Relaxed structures from a DFT study of P substituting for Si at the coincidence interface of C54 TiSi2(001) with N-terminated TiN(111)

They can include metastable forms and reference structures, such as a clean host or a free molecule. Learned potentials proposed many of the starting structures, and made any amorphous part.

A periodic cell (N76PSi79Ti97), relaxed in r2SCAN with the first 59 atoms held:
253
Lattice="11.873 4.1324 0 2.3153 12.3972 0 0.3063 0.0938 21.0042" pbc="T T T"
Ti 1.578 0.713 17.341
Ti 7.681 5.336 17.333
Ti 9.275 7.725 17.336
Ti 6.421 7.929 17.324
Ti 3.5 8.15 17.324
Ti 5.175 10.5 17.3
Ti 6.746 12.921 17.267
Ti 6.043 2.951 17.36
Ti 3.167 3.127 17.389
Ti 10.599 5.1 17.385
Ti 4.798 5.538 17.368
Ti 1.856 5.755 17.435
Ti 12.162 7.48 17.368
Ti 10.864 10.109 17.398
Ti 7.993 10.312 17.367
Ti 2.295 10.737 17.427
Ti 12.488 12.507 17.434
Ti 9.603 12.75 17.401
Ti 11.27 15.127 17.386
N 4.554 2.164 18.408
N 10.671 6.753 18.432
N 7.794 7.007 18.414
N 2.052 7.411 18.446
N 1.678 2.338 18.463
N 6.182 4.607 18.523
N 6.521 9.55 18.486
N 5.36 12.186 18.52
N 9.073 4.479 18.644
N 9.327 9.389 18.632
N 3.772 9.729 18.599
N 10.901 11.841 18.568
N 8.017 12.063 18.587
N 9.78 14.42 18.577
N 14.333 16.489 18.624
N 12.162 9.112 18.674
N 12.675 14.261 18.685
N 3.288 4.793 19.037
N 4.884 7.175 19.005
Ti 4.228 11.303 19.947
Si 6.691 12.444 19.869
Si 4.202 8.616 19.964
Ti 9.151 11.1 19.983
Si 9.044 5.598 20.117
Ti 6.818 7.095 20.14
Ti 11.35 15.359 20.13
Si 1.913 1.937 20.195
Ti 4.386 2.995 20.168
Si 6.701 4.378 20.225
Si 4.327 5.831 20.167
Ti 11.506 7.205 20.189
Si 9.211 8.439 20.199
Si 6.61 9.917 20.213
Si 9.079 14.273 20.209
Si 11.72 4.642 20.271
Ti 1.909 7.104 20.342
Si 11.635 9.757 20.302
Si 11.436 12.152 20.262
Si 13.279 13.705 20.264
Si 2.072 4.324 20.4
Ti 2.789 9.051 1.2
Ti 7.585 9.054 1.249
Si 7.556 11.813 1.217
Ti 5.239 13.244 1.172
Ti 9.975 4.938 1.286
Ti 5.227 4.98 1.306
Si 5.191 7.699 1.304
Si 9.974 10.424 1.343
Si 5.205 10.564 1.265
Si 2.756 11.766 1.271
Ti 9.937 13.191 1.272
Si 12.342 14.668 1.335
Si 5.273 2.237 1.4
Si 0.555 2.262 1.412
Si 7.547 3.537 1.369
Si 2.884 3.58 1.404
Si 2.924 6.315 1.365
Si 7.681 6.348 1.367
Si 9.939 7.641 1.387
Ti 12.394 9.08 1.462
Si 12.28 11.752 1.504
Ti 0.493 0.793 3.44
Si 2.898 2.191 3.449
Si 2.812 7.688 3.446
Ti 5.225 9.105 3.392
Si 2.881 10.467 3.412
Si 7.65 10.482 3.351
Si 5.148 11.852 3.355
Si 5.175 3.546 3.499
Si 9.914 3.554 3.485
Ti 7.595 4.942 3.512
Ti 2.845 4.962 3.524
Si 10.014 6.334 3.483
Si 5.265 6.383 3.477
Si 7.595 7.664 3.458
Si 12.307 7.66 3.549
Ti 9.996 9.058 3.495
Si 9.961 11.784 3.485
Ti 7.556 13.197 3.469
Ti 12.313 13.242 3.486
Si 9.958 14.612 3.49
Si 12.396 10.494 3.58
Si 6.459 8.415 5.52
Si 1.813 8.592 5.522
Si 4.029 9.793 5.532
Si 8.768 9.812 5.55
Ti 6.424 11.19 5.458
Si 4.06 12.532 5.511
Si 3.964 1.503 5.643
Ti 1.643 2.826 5.638
Si 8.82 4.252 5.638
Si 11.131 5.469 5.561
Si 6.33 5.585 5.632
Si 8.839 12.563 5.594
Ti 13.521 15.266 5.61
Ti 6.377 2.886 5.709
Si 4.043 4.28 5.67
Si 1.563 5.472 5.655
Ti 8.826 6.997 5.674
Ti 4.026 7.067 5.673
Si 11.197 8.492 5.661
Ti 11.183 11.104 5.739
Si 11.11 13.872 5.656
Si 1.805 7.221 7.448
Si 11.114 6.857 7.5
Si 8.417 8.558 7.623
Si 6.342 9.799 7.555
Si 11.282 4.166 7.739
Ti 6.368 7.046 7.709
Ti 8.662 11.109 7.727
Ti 4.057 11.228 7.652
P 6.38 12.243 7.665
Si 4.662 3.061 7.814
Si 8.787 5.542 7.84
Si 3.796 5.694 7.788
Si 11.032 12.61 7.778
Si 8.827 13.807 7.836
Ti 11.135 15.269 7.824
Si 2.393 1.568 7.886
Si 1.687 4.008 7.881
Si 6.654 4.445 7.902
Si 4.311 8.591 7.868
Si 13.455 14.016 7.865
Si 11.494 10.282 8.314
Si 9.702 9.243 9.493
Si 8.096 7.005 9.553
Si 3.271 9.784 9.566
Ti 1.889 5.798 9.827
Si 5.758 8.188 9.853
Si 7.525 10.749 9.9
Si 3.917 12.321 9.927
Ti 12.563 12.534 9.897
Ti 6.105 2.909 10.02
Ti 3.171 3.075 9.956
Ti 10.487 5.112 9.953
Ti 4.983 5.53 9.99
Ti 12.09 7.594 9.962
Ti 9.669 12.649 9.991
Si 11.335 15.138 10.277
N 6.549 9.537 10.795
N 12.03 4.206 11.013
N 3.344 4.837 11.018
N 4.575 2.213 11.113
N 1.663 2.479 11.131
N 10.699 6.736 11.124
N 4.999 7.233 11.125
N 2.007 7.421 11.089
N 12.328 9.153 11.135
N 8.099 11.906 11.114
N 9.121 4.284 11.202
N 6.225 4.568 11.17
N 7.85 6.974 11.246
N 9.392 9.383 11.206
N 11.024 11.822 11.175
N 5.151 12.205 11.173
N 12.547 14.192 11.205
N 9.84 14.387 11.155
N 3.607 9.794 11.266
Ti 3.074 1.506 12.297
Ti 9.257 6.025 12.343
Ti 3.36 6.509 12.264
Ti 10.825 8.411 12.334
Ti 2.097 9.041 12.342
Ti 12.341 10.81 12.302
Ti 6.559 11.326 12.338
Ti 8.2 13.649 12.325
Ti 7.536 3.679 12.411
Ti 4.666 3.911 12.398
Ti 1.87 4.138 12.357
Ti 12.136 5.859 12.353
Ti 6.34 6.213 12.393
Ti 7.931 8.642 12.369
Ti 4.983 8.862 12.401
Ti 9.551 11.03 12.372
Ti 3.717 11.474 12.423
Ti 11.096 13.421 12.479
Ti 12.835 15.803 12.456
N 1.57 0.764 13.63
N 6.056 2.925 13.618
N 3.174 3.153 13.625
N 10.603 5.101 13.617
N 7.712 5.311 13.637
N 4.785 5.553 13.612
N 1.911 5.779 13.615
N 12.198 7.517 13.609
N 9.302 7.708 13.605
N 6.41 7.925 13.595
N 3.511 8.133 13.601
N 10.902 10.093 13.637
N 8.003 10.317 13.576
N 5.133 10.529 13.602
N 12.504 12.478 13.644
N 9.608 12.708 13.637
N 6.733 12.936 13.596
N 2.261 10.714 13.661
N 11.278 15.108 13.672
Ti 4.557 2.22 14.839
Ti 7.771 6.978 14.843
Ti 4.918 7.188 14.84
Ti 8.143 11.959 14.831
Ti 5.239 12.189 14.83
Ti 1.673 2.437 14.876
Ti 11.928 4.154 14.916
Ti 9.079 4.372 14.882
Ti 6.177 4.587 14.918
Ti 3.306 4.826 14.893
Ti 10.67 6.759 14.869
Ti 2.032 7.4 14.912
Ti 12.286 9.164 14.881
Ti 9.399 9.388 14.859
Ti 6.518 9.585 14.851
Ti 3.635 9.822 14.863
Ti 11.019 11.769 14.932
Ti 12.657 14.158 14.914
Ti 9.767 14.384 14.889
N 3.058 1.489 16.076
N 7.574 3.647 16.124
N 4.665 3.877 16.125
N 1.798 4.101 16.133
N 12.068 5.821 16.114
N 9.185 6.045 16.12
N 6.273 6.25 16.113
N 3.402 6.467 16.146
N 10.787 8.455 16.109
N 7.892 8.651 16.079
N 5.022 8.843 16.074
N 9.499 11.055 16.146
N 6.64 11.25 16.05
N 3.769 11.46 16.127
N 8.257 13.668 16.08
N 2.135 9.073 16.152
N 12.397 10.827 16.166
N 11.13 13.448 16.157
N 12.772 15.819 16.156

A periodic cell (N76PSi79Ti97), relaxed in r2SCAN with the first 59 atoms held:
253
Lattice="11.873 4.1324 0 2.3153 12.3972 0 0.3063 0.0938 21.0042" pbc="T T T"
Ti 1.578 0.713 17.341
Ti 7.681 5.336 17.333
Ti 9.275 7.725 17.336
Ti 6.421 7.929 17.324
Ti 3.5 8.15 17.324
Ti 5.175 10.5 17.3
Ti 6.746 12.921 17.267
Ti 6.043 2.951 17.36
Ti 3.167 3.127 17.389
Ti 10.599 5.1 17.385
Ti 4.798 5.538 17.368
Ti 1.856 5.755 17.435
Ti 12.162 7.48 17.368
Ti 10.864 10.109 17.398
Ti 7.993 10.312 17.367
Ti 2.295 10.737 17.427
Ti 12.488 12.507 17.434
Ti 9.603 12.75 17.401
Ti 11.27 15.127 17.386
N 4.554 2.164 18.408
N 10.671 6.753 18.432
N 7.794 7.007 18.414
N 2.052 7.411 18.446
N 1.678 2.338 18.463
N 6.182 4.607 18.523
N 6.521 9.55 18.486
N 5.36 12.186 18.52
N 9.073 4.479 18.644
N 9.327 9.389 18.632
N 3.772 9.729 18.599
N 10.901 11.841 18.568
N 8.017 12.063 18.587
N 9.78 14.42 18.577
N 14.333 16.489 18.624
N 12.162 9.112 18.674
N 12.675 14.261 18.685
N 3.288 4.793 19.037
N 4.884 7.175 19.005
Ti 4.228 11.303 19.947
Si 6.691 12.444 19.869
Si 4.202 8.616 19.964
Ti 9.151 11.1 19.983
Si 9.044 5.598 20.117
Ti 6.818 7.095 20.14
Ti 11.35 15.359 20.13
Si 1.913 1.937 20.195
Ti 4.386 2.995 20.168
Si 6.701 4.378 20.225
Si 4.327 5.831 20.167
Ti 11.506 7.205 20.189
Si 9.211 8.439 20.199
Si 6.61 9.917 20.213
Si 9.079 14.273 20.209
Si 11.72 4.642 20.271
Ti 1.909 7.104 20.342
Si 11.635 9.757 20.302
Si 11.436 12.152 20.262
Si 13.279 13.705 20.264
Si 2.072 4.324 20.4
Ti 2.79 9.045 1.198
Si 7.558 11.793 1.218
Ti 5.239 13.228 1.175
Ti 9.979 4.928 1.292
Ti 5.229 4.965 1.298
Si 5.193 7.689 1.298
Ti 7.589 9.043 1.25
Si 5.207 10.55 1.27
Si 2.754 11.757 1.278
Ti 9.935 13.176 1.268
Si 0.555 2.244 1.417
Si 5.275 2.228 1.393
Si 7.553 3.528 1.367
Si 2.884 3.564 1.397
Si 2.925 6.31 1.365
Si 7.69 6.339 1.364
Si 9.946 7.637 1.393
Si 9.981 10.412 1.353
Si 12.344 14.648 1.352
Ti 12.396 9.072 1.467
Si 12.277 11.743 1.524
Si 5.297 6.356 3.445
Si 2.811 7.677 3.444
Ti 5.231 9.085 3.395
Si 2.888 10.449 3.423
Si 7.659 10.465 3.361
Si 5.158 11.832 3.369
Ti 7.581 13.177 3.449
Ti 0.512 0.777 3.46
Si 2.919 2.174 3.451
Si 5.187 3.533 3.502
Si 9.931 3.543 3.499
Ti 2.87 4.934 3.51
Ti 7.617 4.926 3.511
Si 10.041 6.329 3.489
Si 12.357 7.638 3.543
Si 7.624 7.652 3.461
Ti 10.03 9.042 3.519
Si 9.984 11.766 3.491
Ti 12.345 13.216 3.532
Si 9.969 14.59 3.483
Si 12.423 10.474 3.612
Si 6.472 8.4 5.515
Si 4.013 9.741 5.537
Si 8.772 9.783 5.539
Ti 6.432 11.163 5.474
Si 3.969 1.405 5.585
Si 11.122 5.429 5.564
Si 6.348 5.567 5.633
Ti 4.089 7.042 5.594
Si 1.821 8.444 5.638
Si 4.085 12.513 5.555
Si 8.808 12.538 5.583
Ti 13.513 15.209 5.62
Ti 1.671 2.816 5.655
Ti 6.394 2.853 5.684
Si 8.822 4.23 5.657
Si 4.098 4.332 5.655
Si 1.743 5.561 5.691
Ti 8.838 6.964 5.68
Si 11.281 8.439 5.661
Si 11.078 13.863 5.653
Ti 11.19 11.08 5.823
Si 10.997 6.797 7.52
Si 6.336 9.778 7.535
Si 8.42 8.537 7.608
Si 4.486 2.892 7.682
Si 11.247 4.147 7.729
Ti 6.377 7.031 7.703
Ti 8.784 11.07 7.713
Ti 4.019 11.175 7.653
Si 13.078 11.391 7.699
Si 3.567 6.072 7.826
Si 4.293 8.554 7.834
Si 8.742 13.785 7.801
Ti 11.093 15.196 7.828
Si 1.944 4.002 7.866
Si 6.552 4.409 7.878
Si 8.695 5.501 7.869
Si 6.416 12.188 7.858
P 10.958 12.518 7.878
Si 13.478 14.019 7.913
Si 2.231 1.434 7.959
Si 11.433 9.513 8.042
Si 9.585 9.355 9.507
Si 8.112 7.05 9.551
Si 3.326 9.759 9.574
Ti 1.869 5.805 9.841
Si 5.744 8.215 9.839
Si 7.391 10.876 9.819
Ti 10.48 5.137 9.934
Ti 12.108 7.589 9.916
Si 3.899 12.307 9.926
Ti 6.072 2.926 9.993
Ti 3.153 3.066 9.966
Ti 4.941 5.551 9.97
Ti 12.493 12.615 9.961
Ti 9.646 12.663 9.977
Si 11.308 15.165 10.275
N 6.541 9.567 10.769
N 12.019 4.213 11.01
N 3.324 4.852 11.006
N 4.566 2.219 11.108
N 1.661 2.49 11.141
N 10.703 6.758 11.111
N 4.991 7.241 11.114
N 1.968 7.448 11.091
N 12.312 9.163 11.132
N 8.085 11.921 11.096
N 9.817 14.407 11.148
N 9.111 4.304 11.195
N 6.204 4.586 11.151
N 7.844 6.989 11.243
N 9.418 9.379 11.224
N 11.006 11.824 11.154
N 5.136 12.215 11.174
N 12.537 14.222 11.21
N 3.59 9.796 11.277
Ti 3.066 1.51 12.301
Ti 12.131 5.864 12.346
Ti 9.251 6.039 12.337
Ti 3.348 6.523 12.264
Ti 10.83 8.414 12.324
Ti 12.326 10.821 12.304
Ti 6.556 11.321 12.33
Ti 8.19 13.665 12.315
Ti 7.518 3.694 12.4
Ti 4.651 3.925 12.387
Ti 1.864 4.148 12.355
Ti 6.333 6.225 12.378
Ti 7.925 8.66 12.356
Ti 4.983 8.87 12.402
Ti 2.093 9.052 12.364
Ti 9.54 11.05 12.368
Ti 3.71 11.481 12.424
Ti 11.078 13.436 12.479
Ti 12.823 15.813 12.454
N 1.564 0.769 13.631
N 6.045 2.935 13.611
N 3.169 3.16 13.624
N 10.596 5.111 13.614
N 7.705 5.32 13.628
N 4.778 5.561 13.605
N 1.903 5.787 13.614
N 12.194 7.521 13.61
N 9.297 7.716 13.6
N 6.407 7.931 13.589
N 3.506 8.139 13.605
N 10.893 10.1 13.634
N 7.998 10.323 13.574
N 5.128 10.535 13.601
N 12.491 12.486 13.645
N 9.597 12.717 13.636
N 6.73 12.942 13.591
N 2.253 10.726 13.665
N 11.268 15.119 13.668
Ti 4.554 2.228 14.841
Ti 7.765 6.985 14.838
Ti 4.912 7.193 14.835
Ti 6.512 9.588 14.849
Ti 8.137 11.963 14.825
Ti 5.237 12.193 14.829
Ti 1.67 2.442 14.874
Ti 11.922 4.161 14.914
Ti 9.072 4.382 14.877
Ti 6.173 4.593 14.913
Ti 3.301 4.83 14.89
Ti 10.667 6.765 14.869
Ti 2.024 7.405 14.913
Ti 12.282 9.168 14.88
Ti 9.394 9.392 14.855
Ti 3.63 9.826 14.862
Ti 11.013 11.775 14.932
Ti 12.648 14.163 14.914
Ti 9.762 14.388 14.884
N 6.639 11.252 16.049
N 3.057 1.491 16.076
N 7.57 3.65 16.121
N 4.662 3.881 16.124
N 1.796 4.104 16.133
N 12.066 5.824 16.113
N 9.182 6.049 16.117
N 6.269 6.253 16.112
N 3.4 6.47 16.145
N 10.784 8.459 16.108
N 7.889 8.654 16.079
N 5.019 8.846 16.072
N 9.496 11.058 16.144
N 3.766 11.463 16.125
N 8.254 13.671 16.078
N 2.133 9.076 16.152
N 12.393 10.829 16.165
N 11.126 13.451 16.157
N 12.768 15.823 16.155

A slab (N76PSi79Ti97), relaxed in r2SCAN with the first 59 atoms held:
253
Lattice="11.873 4.1324 0 2.3153 12.3972 0 0 0 33.91" pbc="T T F"
Ti 6.746 12.921 12.448
Ti 1.578 0.713 12.522
Ti 6.043 2.951 12.542
Ti 7.681 5.336 12.515
Ti 4.798 5.538 12.549
Ti 12.162 7.48 12.549
Ti 9.275 7.725 12.517
Ti 6.421 7.929 12.505
Ti 3.5 8.15 12.505
Ti 7.993 10.312 12.549
Ti 5.175 10.5 12.481
Ti 3.167 3.127 12.57
Ti 10.599 5.1 12.567
Ti 1.856 5.755 12.616
Ti 10.864 10.109 12.579
Ti 2.295 10.737 12.608
Ti 12.488 12.507 12.615
Ti 9.603 12.75 12.583
Ti 11.27 15.127 12.567
N 4.554 2.164 13.589
N 1.678 2.338 13.645
N 10.671 6.753 13.614
N 7.794 7.007 13.595
N 2.052 7.411 13.627
N 6.182 4.607 13.705
N 6.521 9.55 13.667
N 10.901 11.841 13.749
N 5.36 12.186 13.702
N 9.073 4.479 13.825
N 9.327 9.389 13.814
N 3.772 9.729 13.78
N 8.017 12.063 13.768
N 2.46 12.357 13.805
N 9.78 14.42 13.758
N 12.162 9.112 13.855
N 12.675 14.261 13.866
N 3.288 4.793 14.218
N 4.884 7.175 14.187
Si 6.691 12.444 15.05
Si 4.202 8.616 15.145
Ti 4.228 11.303 15.128
Ti 9.151 11.1 15.164
Ti 4.386 2.995 15.349
Si 9.044 5.598 15.298
Si 4.327 5.831 15.348
Ti 6.818 7.095 15.321
Ti 11.35 15.359 15.311
Si 1.913 1.937 15.376
Si 6.701 4.378 15.406
Ti 11.506 7.205 15.37
Si 9.211 8.439 15.38
Si 6.61 9.917 15.395
Si 11.436 12.152 15.444
Si 13.279 13.705 15.445
Si 9.079 14.273 15.39
Si 11.72 4.642 15.452
Ti 1.909 7.104 15.523
Si 11.635 9.757 15.483
Si 2.072 4.324 15.581
N 0.057 0.026 6.519
N 4.558 2.206 6.512
N 1.672 2.425 6.52
N 9.057 4.37 6.523
N 6.173 4.591 6.523
N 3.288 4.813 6.53
N 10.67 6.77 6.522
N 7.788 6.981 6.512
N 4.9 7.196 6.518
N 2.019 7.417 6.542
N 12.283 9.168 6.538
N 9.409 9.379 6.518
N 6.522 9.592 6.503
N 3.632 9.807 6.517
N 11.026 11.769 6.539
N 8.145 11.99 6.509
N 5.254 12.208 6.5
N 12.634 14.158 6.536
N 9.763 14.379 6.526
Ti 3.053 1.476 7.331
Ti 12.047 5.822 7.35
Ti 9.166 6.039 7.343
Ti 6.284 6.261 7.342
Ti 7.902 8.651 7.332
Ti 5.017 8.867 7.333
Ti 9.516 11.044 7.348
Ti 6.636 11.263 7.318
Ti 3.754 11.476 7.332
Ti 8.251 13.658 7.337
Ti 7.55 3.651 7.351
Ti 4.666 3.869 7.351
Ti 1.787 4.086 7.361
Ti 3.4 6.478 7.363
Ti 10.783 8.431 7.354
Ti 2.137 9.083 7.37
Ti 12.395 10.827 7.383
Ti 11.133 13.433 7.368
Ti 12.748 15.825 7.355
N 1.559 0.751 8.874
N 6.064 2.924 8.876
N 3.172 3.152 8.881
N 10.56 5.099 8.886
N 7.686 5.311 8.88
N 4.786 5.532 8.894
N 1.904 5.752 8.906
N 12.167 7.501 8.886
N 9.288 7.712 8.881
N 6.401 7.917 8.867
N 3.519 8.138 8.885
N 10.9 10.106 8.91
N 8.028 10.32 8.868
N 5.136 10.54 8.858
N 2.256 10.748 8.89
N 12.513 12.495 8.912
N 9.646 12.714 8.892
N 6.759 12.938 8.865
N 11.266 15.103 8.901
Ti 4.561 2.233 10.02
Ti 1.672 2.424 10.042
Ti 9.066 4.372 10.035
Ti 10.676 6.762 10.037
Ti 7.778 6.968 10.024
Ti 4.897 7.191 10.023
Ti 9.405 9.376 10.03
Ti 6.517 9.589 10.017
Ti 3.638 9.8 10.036
Ti 8.146 11.988 10.008
Ti 5.249 12.2 9.986
Ti 9.764 14.391 10.037
Ti 6.174 4.595 10.07
Ti 3.294 4.816 10.069
Ti 2.022 7.402 10.095
Ti 12.288 9.165 10.065
Ti 11.026 11.773 10.091
Ti 2.378 12.409 10.06
Ti 12.65 14.152 10.068
N 6.644 11.252 11.228
N 3.058 1.486 11.259
N 7.57 3.651 11.299
N 4.665 3.881 11.309
N 1.793 4.09 11.32
N 12.067 5.813 11.29
N 9.186 6.041 11.294
N 6.272 6.252 11.291
N 3.397 6.466 11.327
N 10.784 8.451 11.298
N 7.893 8.651 11.267
N 5.026 8.847 11.256
N 2.135 9.081 11.327
N 9.499 11.059 11.322
N 3.772 11.46 11.295
N 11.129 13.45 11.332
N 8.259 13.67 11.264
N 12.772 15.82 11.328
N 12.388 10.828 11.353
Ti 3.097 9.142 17.374
Ti 7.901 9.154 17.424
Si 3.061 11.851 17.443
Si 7.865 11.91 17.403
Ti 5.545 13.342 17.393
Ti 10.286 5.035 17.456
Ti 5.527 5.075 17.515
Si 3.235 6.417 17.538
Si 5.499 7.814 17.498
Si 10.287 10.534 17.516
Si 5.515 10.65 17.456
Ti 10.244 13.296 17.457
Si 12.648 14.767 17.519
Si 5.584 2.338 17.598
Si 0.866 2.353 17.595
Si 3.188 3.645 17.589
Si 7.85 3.639 17.562
Si 7.987 6.451 17.554
Si 10.258 7.738 17.559
Ti 12.716 9.174 17.666
Si 12.586 11.849 17.698
Si 7.973 10.563 19.535
Ti 0.796 0.86 19.608
Si 10.184 3.677 19.641
Si 10.338 6.422 19.638
Si 3.18 7.776 19.63
Si 7.883 7.786 19.624
Ti 5.543 9.22 19.624
Ti 10.332 9.164 19.643
Si 3.198 10.548 19.572
Si 5.461 11.934 19.562
Si 3.209 2.285 19.742
Si 0.839 3.573 19.746
Si 5.45 3.631 19.727
Ti 3.187 5.048 19.667
Ti 7.88 5.059 19.711
Si 5.537 6.518 19.684
Si 10.266 11.899 19.651
Ti 7.851 13.28 19.656
Ti 12.627 13.353 19.677
Si 10.231 14.712 19.693
Si 12.761 10.593 19.786
Si 2.153 8.657 21.645
Ti 6.795 11.214 21.637
Si 11.409 5.508 21.704
Si 11.557 8.576 21.718
Si 9.127 9.839 21.749
Si 4.269 12.556 21.704
Ti 13.773 15.34 21.71
Si 9.089 4.393 21.845
Si 6.641 5.843 21.824
Ti 9.112 7.105 21.768
Si 6.815 8.574 21.772
Si 4.359 9.996 21.8
Si 9.1 12.595 21.785
Si 6.513 13.723 21.843
Si 11.395 14.003 21.846
Ti 6.669 3.014 21.924
Si 4.366 4.593 21.889
Si 2.012 5.435 21.853
Ti 11.5 11.248 21.889
Ti 4.326 7.226 21.997
Ti 1.935 2.853 22.057
Si 4.341 2.88 23.546
Si 11.176 6.995 23.536
Si 1.822 7.17 23.471
Si 6.778 4.719 23.889
Si 9.182 8.556 23.863
Si 11.757 9.701 23.939
Si 1.958 9.848 23.862
Si 7.118 9.966 23.863
Ti 9.428 11.175 23.941
Ti 5.303 11.982 23.903
Si 9.221 13.745 23.872
Si 11.479 4.048 23.952
Si 8.988 5.737 23.965
Ti 6.794 7.332 24.013
Si 4.891 9.161 24.009
Ti 11.33 15.409 24.027
Si 11.601 12.787 24.074
Ti 2.823 4.877 24.262
Si 1.261 2.806 24.883
Si 5.055 5.664 25.446
Ti 3.252 7.806 25.396
Ti 5.977 3.078 25.502
Si 7.559 12.841 25.466
Si 3.661 10.329 25.622
Ti 10.889 8.268 25.815
Si 3.385 12.739 25.762
Ti 10.394 5.101 25.992
Si 8.215 8.321 26.044
Ti 7.615 5.629 26.122
Ti 10.21 13.172 26.148
Ti 12.985 14.585 26.152
Si 10.888 10.663 26.371
Si 8.532 10.795 26.444
Si 12.709 12.13 26.419
Si 8.417 3.275 26.618
P 9.439 6.932 27.343
